First-principles data

compound & functional & remark & area-normalized resistance [fΩ m²] & mean reflection coefficient for electrons [%] & Landauer G/A [×10¹⁵ S/m²] \\
\hline
the Σ21 (541)[-111] symmetric tilt grain boundary in bcc W & PBEsol + Landauer transport & the same calculation in r2SCAN missed its lab check & 1.19 & 51.7 & 0.4353 \\